HSE06 hybrid DFT predicts that an O vacancy with added H near the interface of SiO2 on the polar faces of 4H-SiC (0.9 Å into a-SiO2 from interface 1, SiO2/4H-SiC(0001) (Si face)) (remark: one site in one model; the passivant doesn't stay bonded at the defect; not checked against measurements) has a binding energy (positive if bound) relative to interstitial H 4.1 Å into the amorphous SiO2 (Fermi level at the CBM of 4H-SiC) of 1.51 eV.